Simulation summary

clean RuAl(110), surface Ru atom (bonded to 6 Al and 4 Ru, and to Ti of the adsorbate; 0.1 Å below the adsorbate-free surface's top heavy atom) beside reacted TiCl4 (split into Cl3Ti (on Al and Ru) and Cl (on Al and Ru)), adsorbed at a surface density of 1.00 × 10¹⁴ per cm² by r2SCAN ΔSCF on r2SCAN+rVV10 geometries (remark: its lab check passed, but had no case like this; its calibration, in a metal, may not carry over; other products may be lower) → Ru 3d5/2 core-electron binding energy (CEBE) from EF on a scale anchored to one measured line 279.13 eV